{"compound": "Pt2Se3Te", "space_group": "P3m1", "system": "sheet, 1 layer", "method": "DFT-LDA", "density of states within about 0.2 eV of the Fermi level [states/eV per atom]": 0.231}
{"compound": "TaNbN2", "space_group": "P-6m2", "system": "(11-20) surface, 4.4 Å film", "method": "GGA-PBE", "density of states within about 0.2 eV of the Fermi level [states/eV per atom]": 0.925}
{"compound": "(110) MgAgAs-type LuAuSn surface", "system": "9.4 Å film", "method": "r²SCAN", "density of states within about 0.2 eV of the Fermi level [states/eV per atom]": 0.377}
{"compound": "(100) monoclinic ordered TiSi₁.₅Ge₀.₅ surface", "space_group": "C2, no. 5", "system": "8.5 Å film", "method": "GGA-PBE", "density of states within about 0.2 eV of the Fermi level [states/eV per atom]": 0.487}
{"compound": "K", "system": "(0001)-oriented film, about 8 Å thick, with Rb for the outermost K", "method": "r2SCAN+D3(BJ)", "density of states within about 0.2 eV of the Fermi level [states/eV per atom]": 0.718}
{"compound": "(112̄0) WC-type VN surface", "system": "8.2 Å film", "method": "GGA-PBE", "density of states within about 0.2 eV of the Fermi level [states/eV per atom]": 0.650}
{"compound": "(100) monoclinic Ir₄Pd surface", "space_group": "C2/m, no. 12", "system": "4.0 Å film", "method": "GGA-PBE", "density of states within about 0.2 eV of the Fermi level [states/eV per atom]": 1.861}
{"compound": "Cu₃Si", "system": "(100)-oriented film, about 7 Å thick, with Zn for the outermost Cu", "method": "GGA-PBE", "density of states within about 0.2 eV of the Fermi level [states/eV per atom]": 0.255}
{"compound": "rock-salt ScS", "space_group": "Fm3̄m, no. 225", "method": "BLYP", "density of states within about 0.2 eV of the Fermi level [states/eV per atom]": 0.606, "mean Fermi velocity [10⁵ m/s]": 6.494}
{"compound": "(100) orthorhombic MnCoSi surface", "space_group": "Pnma, no. 62", "system": "11.2 Å film", "method": "DFT-LDA", "density of states within about 0.2 eV of the Fermi level [states/eV per atom]": 0.918, "spin polarisation near the Fermi level [%]": -17.28, "largest spin moment on one atom [μB]": 3.232}
{"compound": "CaSi", "system": "(001) film, about 10 Å thick", "method": "r²SCAN", "remark": "doubtful", "density of states within about 0.2 eV of the Fermi level [states/eV per atom]": 0.212}
{"compound": "rhombohedral GaSbTe₃", "space_group": "R3m, no. 160", "system": "2D slab, 3 layers", "method": "r²SCAN", "remark": "doubtful", "density of states within about 0.2 eV of the Fermi level [states/eV per atom]": 0.285}